Simulation summary

crystal	symmetry	case	method	result
Ca4PAsI2	C2/m	(010) surface, 6.5 Å film	PBE	mean nearest-neighbour (NN) spacing 2.914 Å; distance between the top and bottom atomic planes of the slab 4.446 Å; shortest nearest-neighbor distance 2.670 Å
Rb4GeS4	P-43m	neutral S vacancy, 36-atom cell	HSE06@PBE	calculated largest energy gap near the Fermi level 2.320 eV; calculated energy gap between occupied and unoccupied states 2.320 eV